| crystal | symmetry | system | theory | remark | result |
|---|---|---|---|---|---|
| Nb₂ReSe₈Sn | Cm | +2.25% [010] uniaxial strain | rev-vdW-DF2 | - | strain-induced change in total energy 3.213 meV atom⁻¹; uniaxial normal stress (compression negative) 2.154 GPa |
| Ba₂CoLaO₆ | Fm-3m | ε_biax = +2% in the (001) plane | r2SCAN meta-GGA | doubtful | strain-induced change in total energy 9.848 meV atom⁻¹ |